First-principles data

formula	system	method	remark	²⁷Al isotropic hyperfine coupling constant [MHz]	²⁷Al dipolar hyperfine coupling b (A∥ = a_iso + 2b) [MHz]
θ-Al₂O₃	Al monovacancy, charge -2, spin 1/2, on the Al site with 4 O at a mean 1.77 Å, about Cs symmetry, nucleus: Al with 6 O at 1.80 to 2.09 Å, part of the defect, 6.34 Å from the atom with the most spin	HSE	the isotropic part lacks core polarization	-0.04	0.07